[DFT-PBEsol] Ti2CuGe (space group P4/mmm): calculated energy gap = 0.0 eV
[DFT-PBEsol] BaMg3Te4 (space group P63/mmc): cell volume per atom = 29 Å^3/atom
[DFT-PBEsol] BaMgAl2Ga (space group F222) (remark: doubtful: it relaxed to a cell whose proportions differ from the given one's by over 8%): cell volume per atom = 24 Å^3/atom
[PET-MAD-S 1.6+D3(BJ) (machine-learned potential)] KBeAs (space group P-6m2): compression modulus = 45 GPa
[HSEsol] YRu2P2 (space group I4/mmm), +3.38% [100]/[001] shear strain: electronic density of states near the Fermi level (within about 0.2 eV) = 0.267 states/eV per atom, E(ε) − E(0) = 6.273 meV/atom, shear stress σ_s = 3.921 GPa
[PET-MAD-S 1.6 (machine-learned potential)] In3Al2P4Sb (space group R3m): VRH shear modulus G = 30.50 GPa, E_Hill = 78.97 GPa, c11 = 109.3 GPa, c12 = 42.90 GPa, c13 = 37.56 GPa, c33 = 121.6 GPa
[DFT-PBEsol] MoRh2Zn (space group I4/mmm): cell volume per atom = 14 Å^3/atom
[DFT (LDA)] Cs3ClBr2 (space group P-3m1): E_f = -2.3 eV per atom
[r2SCAN+SOC] Nb2CuCS2 (space group P3m1), ε_biax = -1% in the (11-20) plane: cell volume per atom = 15 Å^3/atom
[optB88-vdW+U] SrCoCu2O4 (space group P4/mmm) (remark: doubtful: it includes the strain energy of another functional's geometry): mixing energy relative to SrCu3O4 and SrCo3O4 in the P4/mmm structure = -22.79 meV/atom
[PET-OMat-S (machine-learned potential)] Hf3NbC2N2 (space group Cmmm): softest optical mode frequency at q = 0 (negative if unstable) = 78.41 cm-1
[DFT (LDA)] BaNiSnGe2 (space group I4mm): electronic density of states near the Fermi level (within about 0.2 eV) = 0.417 states/eV per atom